Simulation summary

V3B4 (space group #71) by r2SCAN => electron phonon coupling lambda 0.28, three lowest branches share of lambda 25 %, superconducting temperature 0.00 K, superconducting temperature anisotropic 0.00 K, Sommerfeld coefficient with phonon enhancement 8.1 mJ/(K² mol of formula units), states of both spins at Fermi level 0.38 per eV per atom
BiMnO(PO4) (space group #2) by r²SCAN+U => isochoric specific heat at 298 K 0.382 J/(g K)
BaPtSbO6 (space group P312) by r2SCAN => mean on site force constant (Ba) 73 N/m, mean on site force constant (Pt) 686 N/m, mean on site force constant (Sb) 475 N/m, mean on site force constant (O) 208 N/m
As2P (space group C2/m), at 600 K by r²SCAN+rVV10 => lattice thermal conductivity 5.6 W/(m K), isotopically pure lattice thermal conductivity 5.6 W/(m K), lattice thermal conductivity in 100 nm grains 4.0 W/(m K), lattice thermal diffusivity 3.6 mm²/s, isochoric heat capacity 1.57 MJ/(m³ K), heat capacity weighted anharmonic linewidth percent of frequency 1.5
Ge2OF5 (space group #12), electrons in the conduction band by HSE06+SOC => Seebeck coefficient at 900 K (doping 1e+18 per cm³) -564 μV/K, Seebeck coefficient at 900 K (doping 1e+19 per cm³) -366 μV/K, Seebeck coefficient at 900 K (doping 1e+20 per cm³) -180 μV/K
Ba2AuInO4 (space group P4/mmm), holes by r²SCAN+SOC => Seebeck coefficient at 600 K (doping 1e+18 per cm³) 805 μV/K, Seebeck coefficient at 600 K (doping 1e+19 per cm³) 607 μV/K, Seebeck coefficient at 600 K (doping 1e+20 per cm³) 409 μV/K, Seebeck coefficient at 600 K (doping 1e+21 per cm³) 219 μV/K
In4S3 (space group #58) by HSE06+SOC => undoped Seebeck coefficient (600 K) -245 μV/K, undoped Seebeck coefficient (900 K) -267 μV/K
La3Ga2AlO9 (space group P-3m1), electrons by r²SCAN+SOC => highest power factor over relaxation time (300 K) 6.2 ×10¹⁰ W/(m K² s), highest power factor over relaxation time (600 K) 16 ×10¹⁰ W/(m K² s), highest power factor over relaxation time (900 K) 25 ×10¹⁰ W/(m K² s)